Calculated properties

[r2SCAN] Au₃PdLa₂Ge₄ in P4̄m2, In replacing Ge (site 2 of 3), 1/16 substitution: a-axis length = 4.443 Å, c-axis lattice parameter = 10.57 Å, mean dopant–neighbour distance over the 4 closest atoms = 2.731 Å, volume change per atom = 0.785 %
[r2SCAN] NiPd₃Co₂ in Cm, Ga replacing Ni, 1/6 substitution (remark: doubtful: the cells may differ in a second way, such as a distortion that only some of them made, so their differences needn't come from the stated change): a-axis length = 13.45 Å, cell length b = 2.695 Å, c-axis lattice parameter = 4.629 Å, mean dopant–neighbour distance over the 12 closest atoms = 2.661 Å, volume change per atom = 0.809 %